First-principles data

PBEsol gives monoclinic HfO₂ (110) twin boundary, N on O site (q = -1, boundary area per solute 1.15 nm²) (remark: not checked against measurements; no finite-size charge correction) a segregation energy from a substitutional site in bulk HfO2 (negative if bound) (most stable site) of -0.08 eV.